Calculated properties

rhombohedral Hf$_{2}$TaRe$_{3}$ [R-3m, No. 166] / r2SCAN / cell volume per atom: 17.7 Å3/atom
orthorhombic Cu$_{14}$GaGe [Amm2, No. 38] / r2SCAN / cell volume per atom: 11.9 Å3/atom
ZrNbCN [P4/mmm] / r2SCAN / cell volume per atom: 11.7 Å3/atom
antiperovskite Sr3SbN [Pm-3m] / r2SCAN / cell volume per atom: 27.9 Å3/atom
MgAl2SiN4 [Cmc21] / r²SCAN+rVV10 / cell volume per atom: 10.4 Å3/atom
orthorhombic Mg$_{2}$ZnS$_{3}$ [Imm2, No. 44] / r2SCAN / cell volume per atom: 21.6 Å3/atom
cubic Cu$_{12}$Si$_{5}$O$_{16}$ [I23, No. 197] / HSE06 / cell volume per atom: 17.6 Å3/atom
RbAgH3 [I4/mmm] / r²SCAN+rVV10 / cell volume per atom: 15.0 Å3/atom